Computed values

- As1 Nb1 P1 Ta1 (No. 44), (010) slab, slab thickness = 6.8 Å: DFT-LDA (remark: doubtful: it includes the strain energy of another functional's geometry) surface energy per unit area 2.84 J m-2
- Fe2 Pd1 Pt1 (No. 47), (110) slab, slab thickness = 8.7 Å: DFT (PBE) (remark: doubtful: it includes the strain energy of another functional's geometry) surface energy per unit area 1.76 J m-2